Simulation summary

short-circuited CoSi2(001)/Hf0.5Zr0.5O2(001)/CoSi2(001) capacitor with a ferroelectric Pca2_1 film and Si-terminated electrodes, 8 cation planes thick, ordered alloy, fluorite-type CoSi2 strained to fit the film, abrupt single-domain model, polarization counted from cubic fluorite, with 1/2 O removed and 1/2 N added for each outermost cation at its top interface, at the top electrode
functional: r²SCAN+rVV10
remark: this method missed its lab check; the electrode is strained by up to 5.1%; includes any change in the interface's bonding
Φn(P away from electrode) − Φn(P toward electrode): -0.50 eV
effective screening length λ: -0.039 angstrom

polar Pca2_1 Hf0.5Zr0.5O2(001) slab between the Ti faces of two TiN(111) electrodes shorted together, 8 cation planes thick, ordered alloy, rock-salt TiN strained to fit the film, abrupt single-domain model, polarization counted from cubic fluorite, with 1/6 O removed for each outermost cation at its top interface, at the bottom electrode
functional: r²SCAN+rVV10
remark: this method missed its lab check; a band edge is near the Fermi level in r2SCAN+rVV10, so carriers may spill into the film; electrons in the film probably pin an interface's barrier; includes any change in the interface's bonding
Φn(P away from electrode) − Φn(P toward electrode): 0.45 eV

Rh(111)/Pca2_1-Hf0.5Zr0.5O2(111)/Rh(111) junction in short circuit, 6 cation planes thick, ordered alloy, fcc Rh strained to fit the film, abrupt single-domain model, polarization counted from cubic fluorite, with 1/2 O removed for each outermost cation at its top interface, at the bottom electrode
functional: PBEsol with a finer k-mesh on r²SCAN+rVV10 geometries
remark: the same calculation in r2SCAN+rVV10 missed its lab check; includes any change in the interface's bonding
Φn(P away from electrode) − Φn(P toward electrode): -0.10 eV

polar Pca2_1 Hf0.5Zr0.5O2(001) slab between the O faces of two RuO2(100) electrodes shorted together, 8 cation planes thick, ordered alloy, rutile RuO2 strained to fit the film, abrupt single-domain model, polarization counted from cubic fluorite, with 1/2 O added for each outermost cation at its top interface, at the top electrode
functional: PBEsol on r²SCAN+rVV10 geometries
remark: the same calculation in r2SCAN+rVV10 missed its lab check; sensitive to spin; includes any change in the interface's bonding
Φn(P away from electrode) − Φn(P toward electrode): 0.00 eV

orthorhombic (Pca2_1) Hf0.5Zr0.5O2(001) ferroelectric capacitor with W(110) electrodes at zero bias, 8 cation planes thick, ordered alloy, bcc W strained to fit the film, abrupt single-domain model, polarization counted from cubic fluorite, with 1/2 N added for each outermost cation at its top interface, at the top electrode
functional: RPBE on r²SCAN+rVV10 geometries
remark: the same calculation in r2SCAN+rVV10 missed its lab check; includes any change in the interface's bonding
Φn(P away from electrode) − Φn(P toward electrode): -0.23 eV

a shorted capacitor of polar (Pca21) HfO2 (001) between Ti-ended TiN(111) electrodes, 8 cation planes thick, rock-salt TiN strained to fit the film, abrupt single-domain model, polarization counted from cubic fluorite, with 1/2 O added and 1/2 H added for each outermost cation at its top interface, at the top electrode
functional: PBEsol on r²SCAN+rVV10 geometries
remark: the same calculation in r2SCAN+rVV10 missed its lab check; includes any change in the interface's bonding
Φn(P away from electrode) − Φn(P toward electrode): -0.07 eV

Ni(111)/wz-Al0.67Sc0.33N(0001)/Ni(111) heterostructure under short-circuit conditions, 8 cation layers thick, ordered alloy with minority cations in zigzag chains, fcc Ni strained to match the film, abrupt interfaces, single domain
functional: RPBE on r²SCAN+rVV10 geometries
remark: the same calculation in r2SCAN+rVV10 missed its lab check; includes any change in the interface's bonding
Φn(P away from electrode) − Φn(P toward electrode): -0.10 eV

polar Pca2_1 Hf0.5Zr0.5O2(001) slab between the Zr faces of two ZrN(111) electrodes shorted together, cation-ordered monodomain film of 8 cation layers, rocksalt ZrN electrodes strained to the film lattice, sharp interfaces, P relative to cubic fluorite
functional: r²SCAN+rVV10
remark: this method missed its lab check; the electrode is strained by up to 6.7%; a band edge is near the Fermi level in r2SCAN+rVV10, so carriers may spill into the film; electrons in the film probably pin an interface's barrier; includes any change in the interface's bonding
Φn(P away from electrode) − Φn(P toward electrode): 0.69 eV